First-principles data

CsCl2F (P4/mmm) was studied in r2SCAN+rVV10, where its net moment equals 0.0 μB/atom.

Within r2SCAN, Pd2AgSn (Fm-3m) is found to have a net moment of 0.0 μB/atom.

Within PBEsol+DMFT at 600 K with a fixed double counting, paramagnetic, Fe2LaSi2 (I4/mmm, no. 139) (double counting: fixed, kelvin: 600) is found to have a paramagnet's gap by DMFT of 0.0 eV, a mass enhancement by DMFT of 1.8, an electronic heat capacity coefficient γ by DMFT, per formula unit of 22.1 mJ/(mol K²), a lasting local moment by DMFT of 0.8 μB and an instantaneous local moment by DMFT of 1.93 μB.

In4Rh6La (P-6m2, no. 187) was studied in r2SCAN, where its net moment equals 0.0 μB/atom.